Calculated properties

| Crystal | Space group | System | Method | Remark | Result |
|---|---|---|---|---|---|
| palladium silicide Pd2Si | P-62m | Pd excess of 0.2 at.% | RPBE + transition-state theory with r2SCAN vibrations | the same calculation in r2SCAN missed its lab check on diffusion in compounds; the vibrations may not be converged with the k-points; the crystal distorts easily, so it may depend on the cell; may be far off, as the crystal is nearly unstable; a lower path may exist | log10 of the net-transport (not tracer) diffusivity of Pd in cm²/s at 100 °C (in the basal plane) -11.7; log10 of the net-transport (not tracer) diffusivity of Pd in cm²/s at 300 °C (in the basal plane) -9.9; log10 of the net-transport (not tracer) diffusivity of Pd in cm²/s at 400 °C (in the basal plane) -9.4 |
| bare bixbyite Sc2O3(111) | - | reaction Sc(HCOO)* + HCOOH(g) → Sc(HCOO)2* + H* (on O) at a top Sc atom (originally bonded to 5 O), 1.67 nm² cell | HSE06-D3(BJ)//r2SCAN+rVV10 | not checked against measurements; a state may be metastable | reaction energy of the ligand's uptake -1.26 eV |